First-principles data

tetragonal ordered Mg₀.₅Cd₀.₅S in P4/mmm, using the MgCdSe₂ cell parameters
functional: hybrid DFT (HSE06)
bulk modulus: 42 GPa

rhombohedral Pt₃Pd₄ in R3
functional: DFT (r2SCAN)
bulk modulus: 222 GPa